Calculations on Zr3B2S2 [#187] with DFT-r2SCAN yield a density of 5.90 g/cm³, an energy above competing phases of 37 meV/atom, a cohesive energy of 6.53 eV/atom and a states at Fermi level of 0.15 per eV per atom.

With DFT-r2SCAN, we obtain for NiGeO3 [R-3] a largest atomic moment of 1.65 μB, a magnetisation of 0.00 T and a lead of parallel spins over the best other order of -4 meV per magnetic atom.